Calculations on the reaction CH4* → CH3* + H* on Al-terminated θ-CuAl2(001) precovered with 4.1 CH3 per nm² (surface cell area 1.46 nm²) with rev-vdW-DF2 (remark: this method missed its lab check on clean surfaces' barriers; the surface itself rearranges) yield an intrinsic activation energy of the surface step, from the adsorbed reactant of 1.52 eV, a reverse barrier height, Eb,rev, from products at infinite separation on the surface of 1.32 eV, a transition-state energy relative to the gas-phase reactant of 1.32 eV and a TS energy shift, covered minus clean surface, gas-referenced of 0.00 eV. With RPBE//rev-vdW-DF2, we obtain for the dissociation of adsorbed CH₃CH₂C(C)O into adsorbed CH₃CHC(C)O and H on Ru(10-15) an intrinsic activation energy of the surface step, from the adsorbed reactant of 0.42 eV. With r2SCAN+rVV10//rev-vdW-DF2, we obtain for the reaction AlCl4* → AlCl3* + Cl* on Al-terminated γ-TiAl(110) (remark: the same calculation in rev-vdW-DF2 missed its lab check; the slab's lower magnetic state isn't used) an intrinsic activation energy of the surface step, from the adsorbed reactant of 0.03 eV. With optB88-vdW//rev-vdW-DF2, we obtain for the reaction SiClI2* → SiI2* + Cl* on Si-terminated C54-TiSi2(111) (remark: the same calculation in rev-vdW-DF2 missed its lab check) an intrinsic activation energy of the surface step, from the adsorbed reactant of 0.23 eV. Calculations on AlI_ads → Al_ads + I_ads on the (110) surface of molybdenum with r2SCAN+rVV10//rev-vdW-DF2 (remark: the same calculation in rev-vdW-DF2 missed its lab check) yield an intrinsic activation energy of the surface step, from the adsorbed reactant of 0.00 eV and a transition-state energy relative to the gas-phase reactant of -3.66 eV. Calculations on H–P bond scission of PH* to H* + P* over the Ni/Si termination of NiSi(111) with rev-vdW-DF2 (remark: this method missed its lab check) yield an intrinsic activation energy of the surface step, from the adsorbed reactant of 0.19 eV. Calculations on the elementary step Al(CH₃)₂Cl* + * → Al(CH₃)₂* + Cl* on Al₃Ta(110) with Al termination with rev-vdW-DF2 (remark: this method missed its lab check; the saddle is mainly another motion than the bond's breaking) yield an intrinsic activation energy of the surface step, from the adsorbed reactant of 0.57 eV and a transition-state energy relative to the gas-phase reactant of -0.94 eV. Calculations on the reaction cyclo[CH(SiCl2)CHCHCHCH]* → cyclo[CH(SiCl)CHCHCHCH]* + Cl* on Si-terminated TiSi(210) (axes b < c < a) with optB88-vdW//rev-vdW-DF2 (remark: the same calculation in rev-vdW-DF2 missed its lab check) yield an intrinsic activation energy of the surface step, from the adsorbed reactant of 0.10 eV.